First-principles data

cubic Cu2Ag in No. 227, silver-site indium (InAg), 1-in-8 replacement
functional: DFT (PBEsol)
D(E) averaged from about 0.4 eV below to about 0.4 eV above EF: 0.328 states/eV per atom

TlPS3 in Immm, neutral S-on-P antisite, 40-atom cell
functional: DFT (LDA)
M_tot per cell: 1 μB
maximum site-projected spin moment: 0.263 μB

tetragonal U2N2Te in No. 139, nitrogen-site sulfur (SN), 1-in-10 replacement
functional: SOGGA
D(E) averaged from about 0.4 eV below to about 0.4 eV above EF: 1.664 states/eV per atom
spin polarization near EF: 88.49 %
M_tot per cell: 20.97 μB
maximum site-projected spin moment: 2.060 μB

wurtzite-kesterite ZnAg2SiS4, silicon-site antimony (SbSi), 1-in-4 replacement
functional: TASK
M_tot per cell: 0.991 μB
maximum site-projected spin moment: 0.183 μB